amorphous form of Ga₂O₃, Ga atom (bonded to 5 O; 3.24 Å from the defect) at interstitial H (charge -1; as H on metal; nearest metals Ga at 1.5 Å, Ga at 2.5 Å, Ga at 2.8 Å, Ga at 3.0 Å and Ga at 3.2 Å) by r2SCAN (remark: such values missed their lab check; a learned potential made the glass; usually not the lowest form at this charge; includes a lasting rearrangement of the glass) => quadrupole interaction constant C_Q of the ⁷¹Ga nucleus -18.9 MHz, EFG tensor asymmetry 0.65